{"formula": "SrCuBiS3", "sg": "P21/m", "case": "(001) surface, 8.4 Å film", "xc": "hybrid DFT (HSE06)", "ionization potential (IP) [eV]": 5.3}